DFT results

Compound & Case & Theory & Remark & Closest potassium–fluorine distance, charge state +1 [Å] & Closest potassium–fluorine distance, charge state -2 [Å] & Closest potassium–fluorine distance, charge state -3 [Å] \\
\hline
rhombohedral yttrium oxyfluoride & potassium interstitial (K_i) & DD-RSH-CAM & this charge state isn't settled & 2.35 & 2.35 & 2.34 \\